{"compound": "Cu2CdGeTe4(001) [I-42m]/ZnTe(100) [F-43m] heterostructure", "method": "r2SCAN+rVV10 with HSE06 band edges", "valence band step from the substrate to the film [eV]": -0.17, "conduction band step from the substrate to the film [eV]": -1.68}
{"compound": "Ta(111) [Im-3m]/MoTe2(0001) [P63/mmc]", "method": "r2SCAN+rVV10 with HSE06 band edges", "remark": "this method failed a lab check: a barrier's change between two metals on one substrate", "electron barrier height [eV]": 0.34, "hole barrier height [eV]": 0.87}
{"compound": "TmIn3(100) [Pm-3m]/MgF2(100) [P42/mnm]", "method": "r2SCAN+rVV10 with HSE06 band edges", "remark": "this method failed a lab check: a barrier's change between two metals on one substrate; 4f levels left out", "electron barrier height [eV]": 1.74, "hole barrier height [eV]": 7.90}
{"compound": "Pm-3m RuAl(110) on P213 PtAl(110)", "method": "r2SCAN+rVV10", "work of interfacial separation [J/m^2]": 3.40, "shortest interfacial contact distance [Å]": 2.33, "contact potential difference [eV]": 0.10}
{"compound": "CdPSe3/MoS2 heterobilayer", "method": "r2SCAN+rVV10", "interlayer binding energy [meV/Å^2]": 15.12, "interlayer distance [Å]": 3.473, "interfacial dipole step ΔV [eV]": -0.082}
{"compound": "TiAl3(001) [I4/mmm] on PbI2(0001) [P63mc] [4H polytype]", "method": "r2SCAN+rVV10", "remark": "this method failed a lab check: work of separation", "work of interfacial separation [J/m^2]": 0.61}
{"compound": "Pt(111) on a Ca-ended CaSnO3(010) (orthorhombic perovskite structure) substrate", "method": "r2SCAN+rVV10 with HSE06 band edges", "electron barrier height [eV]": 1.28}
{"compound": "P42/nmc ZrO2(001) on P4mm BaTiO3(100)", "method": "r2SCAN+rVV10 with HSE06 band edges", "valence band step from the substrate to the film [eV]": -0.99, "conduction band step from the substrate to the film [eV]": 1.42}